PW91 run on Y2O3 (R-3c, No. 167), (0001) face, 10.1 Å thick finished: electron affinity = 1.38 eV; vs lab value: Y2O3 (Ia-3): electron affinity = 1.84 eV